Simulation summary

GGA-PBEsol gives KLaRu2O6 (space group #123) (biaxial ε∥ = -2%, (100) plane) (remark: doubtful) a maximum local spin moment of 0.000 μ_B.
GGA-PBEsol predicts that cubic perovskite NaTaO3 (biaxially strained by +3% in the (001) plane, cell otherwise fixed) (remark: doubtful) has a mh* (harmonic average over directions) of 1.672 mₑ.
In experiments on SnO2 (P42/mnm), the electron mass is 0.3 m_e (density-of-states). DFT-LDA predicts that rutile SnO2 (space group #136) has a me* of 0.17 mₑ.
r²SCAN predicts that LuSeF (space group R-3m) has a computed smallest direct gap of 3.006 eV.
PET-OMat-S (machine-learned potential) predicts that Pt2NiIn (space group #12) has a minimum optical phonon frequency ω_min at the Γ point (imaginary modes negative) of 95.29 cm^-1.
DFT-LDA predicts that TiO2 (space group #136) (lattice parameters set to SnO2 values) has a minimum optical phonon frequency ω_min at the Γ point (imaginary modes negative) of -313.1 cm^-1.
GGA-PBE gives Ni3Cu3Sn2 (space group #166) (at 4 GPa) a density of states within about 0.2 eV of the Fermi energy of 0.417 states/eV per atom.
r²SCAN predicts that GeSn7 (space group P-43m) (+0.8% uniaxial strain along [110]) has an atomic volume of 33.8 Å³/atom.
GLLB-SC gives KAg2PS4 (space group #121) (biaxially strained by +3% in the (100) plane, cell otherwise fixed) a mh* (harmonic average over directions) of 0.671 mₑ.
GGA-PBEsol predicts that Au2In3Sn (space group #166) (R-3m-ordered, unlike-pair fraction 25%) has a density of states within about 0.4 eV of the Fermi energy of 0.346 states/eV per atom and an energy relative to the ordered R3m structure of 3.437 meV/atom.
GGA-PBE gives HfWN (space group #65) a density ρ of 14.97 g/cm3, an average nearest-neighbor distance of 2.106 Å, a lattice parameter a of 7.014 Å, a unit-cell parameter c of 3.097 Å and a ⟨dNN⟩ (W site, 3-fold coordination) of 2.102 Å.
GGA-PBEsol gives Ni6TaGeSi (space group #174) a density of states within about 0.2 eV of the Fermi energy of 0.470 states/eV per atom.
GGA-PBE predicts that Li2ZrN2 (space group #164) has a minimum optical phonon frequency ω_min at the Γ point (imaginary modes negative) of 191.0 cm^-1, an average high-frequency dielectric constant of 7.639, a static refractive index n(0) averaged over directions of 2.764 and a signed birefringence (nε − nω) of -0.618.
GGA-PBE predicts that double perovskite Sr2AlTaO6 (space group #225) (remark: without LO-TO splitting) has a maximum zone-center phonon frequency (no LO-TO splitting) of 830 cm^-1.
WC predicts that α-Ti has a density of states within about 0.2 eV of the Fermi energy of 1.060 states/eV per atom and a ⟨vF⟩ of 2.771 10⁵ m/s.
PET-MAD-S 1.6 (machine-learned potential) predicts that cubic ZnS (ε_[111] = -1%, uniaxial) has a strain energy of 0.739 meV/atom and a uniaxial stress (tension positive) of -1.191 GPa.